DFT results

Mg2SeBr2 (space group P-3m1) | r2SCAN+D3(BJ) | E_f: -1.74 eV per atom
orthorhombic ordered Hf0.5Zr0.25Ti0.25N (space group Pmm2) | DFT-PBEsol (remark: without LO-TO splitting) | maximum zone-center phonon frequency (no LO-TO splitting): 591 1/cm
Cd2PbS2Te (space group Imm2) | DFT-PBEsol (remark: doubtful: it relaxed to a cell whose proportions differ from the given one's by over 8%) | E_f: -0.45 eV per atom
cubic Cs2SrCdCl6 (space group Fm-3m), -0.8% biaxial strain in the (110) plane | DFT-r2SCAN | static relative permittivity: 10.2